DFT results

According to r2SCAN+rVV10, Hg₂GeTe₄ (space group I4̄2m) has a density of 6.85 g/cm³, an energy above competing phases of 23 meV/atom and a cohesive energy of 2.31 eV/atom.
According to r²SCAN, Cu₂Nb₈O₂₁ (space group C2/m) has a density of 5.87 g/cm³, an energy above competing phases of 12 meV/atom and a cohesive energy of 6.48 eV/atom.
At the LDA level, hexagonal perovskite Ba₅Ta₄O₁₅ shows a density of 8.34 g/cm³ and an energy above competing phases of -48 meV/atom.
In experiments on Na2Al2O(BO3)2 (P-31c), the density is 2.532 g/cm³ (trigonal, powder, calculated from X-ray cell, X-ray Rietveld refinement). At the r²SCAN level, Na₂Al₂O(BO₃)₂ (space group P3̄1c) shows a density of 2.54 g/cm³, an energy above competing phases of 10 meV/atom and a cohesive energy of 5.96 eV/atom.
At the r²SCAN level, Nd5Ge3C (space group C2/m) shows a density of 6.77 g/cm³ and a states at Fermi level of 0.623 per eV per atom.
Measurements on MgSe (Fm-3m) find a density of 4.21 g/cm³ (rock salt). Measurements on MgSe (phase not stated) find a cohesive energy of 662 kJ/mol, or 3.43 eV per atom (heats of formation). At the r²SCAN level, rock-salt magnesium selenide shows a density of 4.18 g/cm³, an energy above competing phases of 11 meV/atom and a cohesive energy of 3.58 eV/atom.
Experiment gives ScVO4 (I41/amd) a density of 3600 kg/m³. At the r²SCAN level, scandium vanadate (space group Cmcm) shows a density of 3.40 g/cm³, an energy above competing phases of 13 meV/atom and a cohesive energy of 6.47 eV/atom.
At the r²SCAN level, In₂BiTe (space group R3̄m) shows a density of 7.74 g/cm³, an energy above competing phases of 95 meV/atom, a cohesive energy of 2.53 eV/atom and a states at Fermi level of 0.36 per eV per atom.
According to r2SCAN+rVV10, KLiF₂ (space group P4/nmm) has a density of 2.71 g/cm³, an energy above competing phases of 5 meV/atom and a cohesive energy of 4.16 eV/atom.
At the r2SCAN+rVV10 level, AgMgGaTe₃ (space group Cm) shows a density of 5.17 g/cm³, an energy above competing phases of 31 meV/atom and a cohesive energy of 3.10 eV/atom.
According to r²SCAN, Ti₆N (space group P3̄1m) has a density of 4.65 g/cm³, a cohesive energy of 5.30 eV/atom and a states at Fermi level of 0.753 per eV per atom.
According to r²SCAN, GdTiGe (space group I4/mmm) has a density of 7.15 g/cm³, an energy above competing phases of -71 meV/atom, a cohesive energy of 4.99 eV/atom and a states at Fermi level of 0.32 per eV per atom.
According to r²SCAN, PdV₂O₆ (space group C2/c) has a density of 4.02 g/cm³, an energy above competing phases of 12 meV/atom and a cohesive energy of 5.41 eV/atom.
In the lab, Sr5Bi3 (P63/mcm) shows a density of 5.77 g/cm³ (Mn5Si3 type, X-ray diffraction). According to r²SCAN, Sr₅Bi₃ (space group P6₃/mcm) has a density of 5.72 g/cm³, an energy above competing phases of -35 meV/atom, a cohesive energy of 3.06 eV/atom and a states at Fermi level of 0.06 per eV per atom.
According to GGA-PBEsol, TaNb4C4 (space group I4/m) has a density of 9.21 g/cm³, an energy above competing phases of 41 meV/atom and a states at Fermi level of 0.35 per eV per atom.
According to r²SCAN, RhPt₃ (space group I4/mmm) has a density of 18.93 g/cm³, an energy above competing phases of -1 meV/atom and a states at Fermi level of 1.26 per eV per atom.
According to r²SCAN, Cd₃Zn₁₂CoSe₁₆ (space group I4̄3m) has a density of 5.35 g/cm³, an energy above competing phases of 13 meV/atom and a cohesive energy of 2.85 eV/atom.
According to r²SCAN, Pd₅Bi₂ (space group C2/m) has a density of 12.48 g/cm³, an energy above competing phases of -8 meV/atom, a cohesive energy of 3.84 eV/atom and a states at Fermi level of 0.40 per eV per atom.
At the r²SCAN level, Ba3Pd6In5 (space group Immm) shows a density of 8.03 g/cm³, an energy above competing phases of 49 meV/atom, a cohesive energy of 3.70 eV/atom and a states at Fermi level of 0.48 per eV per atom.
According to r²SCAN, SrCu2Ge2 (space group I4/mmm) has a density of 6.49 g/cm³, an energy above competing phases of -15 meV/atom, a cohesive energy of 3.87 eV/atom and a states at Fermi level of 0.31 per eV per atom.
According to r2SCAN+rVV10, Na₂Se₂O₇ (space group P1̄) has a density of 3.51 g/cm³, an energy above competing phases of -12 meV/atom and a cohesive energy of 3.71 eV/atom.
At the r²SCAN level, AgBe₈Sn₃Si₄As₁₆ (space group I4̄) shows a density of 4.71 g/cm³, an energy above competing phases of 69 meV/atom, a cohesive energy of 3.55 eV/atom and a states at Fermi level of 0.13 per eV per atom.
At the GGA-PBEsol level, Y₆Pd₂Zn (space group Immm) shows a density of 5.98 g/cm³, an energy above competing phases of 14 meV/atom and a states at Fermi level of 1.05 per eV per atom.
At the r²SCAN level, Y₂CoNi₅ (space group R3m) shows a density of 7.75 g/cm³, an energy above competing phases of 37 meV/atom, a cohesive energy of 4.79 eV/atom and a states at Fermi level of 0.82 per eV per atom.
At the r²SCAN level, Ca₄MgCu (space group F4̄3m) shows a density of 2.13 g/cm³, an energy above competing phases of 14 meV/atom, a cohesive energy of 2.38 eV/atom and a states at Fermi level of 0.94 per eV per atom.
At the r²SCAN level, Hf₄MoC₃N₂ (space group R3̄m) shows a density of 12.42 g/cm³, an energy above competing phases of 50 meV/atom, a cohesive energy of 7.63 eV/atom and a states at Fermi level of 0.22 per eV per atom.
At the r2SCAN+U level, La₂FeGaO₆ (space group P2₁/c) shows a density of 6.89 g/cm³ and an energy above competing phases of 4 meV/atom.
According to r²SCAN, Sr3NiZn2 (space group Pnma) has a density of 4.25 g/cm³, an energy above competing phases of 28 meV/atom, a cohesive energy of 2.30 eV/atom and a states at Fermi level of 0.54 per eV per atom.
When Cu2FeSn3S8 (rhodostannite, I41/a) is measured, the density is 4.79 g/cm³ (calculated from cell, X-ray). According to r2SCAN+rVV10, Cu2FeSn3S8 (space group R-3m) has a density of 4.95 g/cm³, an energy above competing phases of 2 meV/atom and a cohesive energy of 3.93 eV/atom.
At the r²SCAN level, Fe3Rh (space group Fm-3m) shows a density of 8.92 g/cm³, an energy above competing phases of 23 meV/atom, a cohesive energy of 5.00 eV/atom and a states at Fermi level of 0.28 per eV per atom.
According to r²SCAN, LaAgAl₂ (space group Cmcm) has a density of 5.41 g/cm³, an energy above competing phases of 45 meV/atom, a cohesive energy of 3.92 eV/atom and a states at Fermi level of 0.57 per eV per atom.
At the r²SCAN level, YPt₂Al (space group P6₃/mmc) shows a density of 11.27 g/cm³, an energy above competing phases of 18 meV/atom, a cohesive energy of 6.03 eV/atom and a states at Fermi level of 0.49 per eV per atom.